compound & system & method & remark & result \\
\hline
MoOF4 + HCOOH → MoO(HCOO)F3 + HF (gas-phase protonolysis) & - & PBE0-D3(BJ) on a saddle from the learned potential OrbMol-v2 & not checked against measurements; DFT didn't confirm this saddle & transition-state electronic energy relative to the separated reactants (singlet path) -41.5 kJ/mol \\
amorphous InGaZnO4 quenched at 3 K/ps & O atom (bonded to 1 In, 1 Ga and 2 Zn; to 1 In and 3 Zn without the defect; 3.42 Å from the defect) at interstitial H (charge -1; as a hydroxyl; nearest metals Zn at 2.5 Å, Zn at 2.6 Å, Ga at 2.7 Å, Zn at 2.8 Å and Ga at 3.2 Å) & LAK on r²SCAN geometries & such values missed their lab check; a learned potential made the glass; metals trap two of the electrons, and in HSE06 such forms are almost never as stable as charge +1; includes a lasting rearrangement of the glass & quadrupole coupling C_Q of ¹⁷O -2.18 MHz \\